Computed values

amorphous Ti0.50(Si,Ge)0.50 contact to Si0.5Ge0.5 with Sb replacing Ge in the film (wide sample 4, site 6, neighbouring atoms 5 Ti, 1 Ge and 1 Si) | HSE06 with spin–orbit coupling | E_seg relative to the bulk -0.86 eV | ΔSBH for electrons -0.004 eV